Task: estimate the rev-vdW-DF2 result for HSbSe<sub>2</sub> (C2/m).
Answer: enthalpy of formation -0.12 eV/atom

Q: What does LDA give for Co3Ni (Pmmn) (remark: doubtful: it includes the strain energy of another functional's geometry)?
A: The enthalpy of formation is 0.00 eV/atom.

Task: estimate the MACE-MPA-0 (machine-learned potential) result for Ta<sub>5</sub>Mn<sub>4</sub>Co (P4/mmm).
Answer: enthalpy of formation -0.26 eV/atom

Task: estimate the SevenNet-0 (machine-learned potential) result for GdTaS<sub>4</sub> (C2/c).
Answer: enthalpy of formation -1.35 eV/atom

Task: estimate the PBEsol result for double perovskite Cs<sub>2</sub>CuBiCl<sub>6</sub>.
Answer: enthalpy of formation -1.39 eV/atom

Q: What does LDA give for C20H18N4 (P-1) (remark: doubtful: it includes the strain energy of another functional's geometry)?
A: The enthalpy of formation is -0.03 eV/atom.

Q: What does MACE-MPA-0 (machine-learned potential) give for B<sub>5</sub>AlSb<sub>3</sub>As<sub>3</sub> (P3m1)?
A: The enthalpy of formation is 0.22 eV/atom.

Task: estimate the PBEsol result for EuCo<sub>2</sub>Sb<sub>2</sub> (I4/mmm).
Answer: enthalpy of formation -0.45 eV/atom

Q: What does r2SCAN-L give for Mg<sub>2</sub>ZrAu (I4/mmm)?
A: The enthalpy of formation is -0.28 eV/atom.

Task: estimate the r²SCAN result for HgZr<sub>2</sub>Mo (P4/mmm).
Answer: enthalpy of formation -0.19 eV/atom

Q: What does PET-MAD-S 1.6 (machine-learned potential) give for ordered Si<sub>0.5</sub>Sn<sub>0.5</sub> (I-4m2)?
A: The enthalpy of formation is 0.48 eV/atom.

Task: estimate the RPA@r2SCAN result for HgSbAs (P3m1) (remark: doubtful: it includes the strain energy of another functional's geometry).
Answer: enthalpy of formation 0.09 eV/atom

Task: estimate the r²SCAN result for TiAu<sub>6</sub>Sn (C2/m).
Answer: enthalpy of formation -0.16 eV/atom

Task: estimate the rMS-RPBEl result for LaLuP<sub>2</sub> (R-3m).
Answer: enthalpy of formation -1.58 eV/atom

Q: What does r²SCAN give for HfGeO<sub>4</sub> (C2/m) (remark: doubtful: two programs disagree under PBEsol)?
A: The enthalpy of formation is -2.78 eV/atom.

Q: What does r²SCAN give for ordered GaAs<sub>0.875</sub>Sb<sub>0.125</sub> (R3)?
A: The enthalpy of formation is -0.26 eV/atom.

Q: What does HSE06 give for Co<sub>9</sub>AuSn<sub>2</sub> (P-3m1) (remark: doubtful)?
A: The enthalpy of formation is -0.10 eV/atom.

Task: estimate the r²SCAN result for ZrNb<sub>2</sub>AlC<sub>2</sub> (P6<sub>3</sub>/mmc).
Answer: enthalpy of formation -0.78 eV/atom

Task: estimate the PET-OMAD-S (machine-learned potential) result for Cs2Te5 (C2/m).
Answer: enthalpy of formation -0.57 eV/atom

Task: estimate the SCAN result for Rb<sub>2</sub>K<sub>2</sub>CdBi<sub>2</sub> (R-3m) (remark: doubtful: it includes the strain energy of another functional's geometry).
Answer: enthalpy of formation -0.44 eV/atom

Task: estimate the r²SCAN result for Zr<sub>4</sub>RuAu (P4/mmm).
Answer: enthalpy of formation -0.47 eV/atom

Q: What does AM05 give for Ta2Sn (I4/mmm)?
A: The enthalpy of formation is -0.05 eV/atom.

Q: What does r²SCAN give for Ti<sub>3</sub>AlTe<sub>6</sub> (R-3)?
A: The enthalpy of formation is -0.69 eV/atom.

Q: What does SCAN give for Hf5ZrSe3 (R3) (remark: doubtful: it includes the strain energy of another functional's geometry)?
A: The enthalpy of formation is -0.83 eV/atom.

Q: What does PET-OMat-S (machine-learned potential) give for Ni<sub>3</sub>Al (Cmmm)?
A: The enthalpy of formation is -0.36 eV/atom.
When Ni3Al (L1_2, Pm-3m) is measured, the formation enthalpy is -36.6 kcal/mol.

Task: estimate the optB88-vdW result for C6H9BrN2S2 (C2/c) (remark: doubtful: it includes the strain energy of another functional's geometry).
Answer: enthalpy of formation -0.08 eV/atom

Q: What does TPSS give for In<sub>3</sub>Ga<sub>3</sub>AsSb<sub>5</sub> (Pmm2) (remark: doubtful: it includes the strain energy of another functional's geometry)?
A: The enthalpy of formation is 0.01 eV/atom.

Task: estimate the optB88-vdW result for TaNbCo<sub>3</sub>Ni<sub>3</sub> (Amm2) (remark: doubtful: it includes the strain energy of another functional's geometry).
Answer: enthalpy of formation -0.30 eV/atom

Task: estimate the r²SCAN result for Ti5Al2C3 (R-3m).
Answer: enthalpy of formation -0.88 eV/atom

Task: estimate the MACE-MPA-0+D3(BJ) (machine-learned potential) result for Ca<sub>2</sub>Ti<sub>2</sub>SnO<sub>8</sub> (C2/m).
Answer: enthalpy of formation -3.01 eV/atom

Q: What does AM05 give for ZrFeNi<sub>6</sub> (P4/mmm) (remark: doubtful: it includes the strain energy of another functional's geometry)?
A: The enthalpy of formation is -0.23 eV/atom.

Task: estimate the optPBE-vdW result for BaMgZn<sub>5</sub>P<sub>2</sub> (P4/mmm) (remark: doubtful: it includes the strain energy of another functional's geometry).
Answer: enthalpy of formation -0.31 eV/atom